Formula	Symmetry	Case	Theory	Result
Pb2PH	P3m1, No. 156	-	vdW-DF-cx	DOS within ~0.2 eV of EF 0.277 states/eV per atom; avg. Fermi velocity vF 5.846 10⁵ m/s
B2NAs	R3m, No. 160	at the lattice parameters of B2NP	GGA-PBE	⟨dNN⟩ 1.670 Å; ⟨dNN⟩ (As site, 4-fold coordination) 1.917 Å